Ru2PdNiSi2 [P-6m2] by DFT-PBE → formation energy -0.31 eV per atom
Sr4Bi2PN [Amm2] by r²SCAN+SOC (remark: doubtful: it includes the strain energy of another functional's geometry) → formation energy -0.84 eV per atom
N1 W1 [P6₃mc] by SevenNet-0 (machine-learned potential) → formation energy -0.22 eV per atom; vs measured: N1 W1 (δ, WC-type, P-6m2): formation enthalpy -24.5 kJ/mol (298 K)
Ge2BiScO5 [P3m1] by SCAN (remark: doubtful: it includes the strain energy of another functional's geometry) → formation energy -1.63 eV per atom
Al2 Ga1 N3 [P3m1], P3m1-type order, 17% pairs of dissimilar atoms by PBEsol+D3(BJ) (remark: doubtful: it includes the strain energy of another functional's geometry) → formation energy -1.19 eV per atom
I1 P1 Sb4 [P4mm] by rev-vdW-DF2 → formation energy 0.12 eV per atom
Ag1 In2 Sn2 [Fmm2] by DFT-PBEsol → formation energy 0.05 eV per atom
As1 Ni1 Tm1 [P6₃/mmc] by DFT-PBE → formation energy -1.04 eV per atom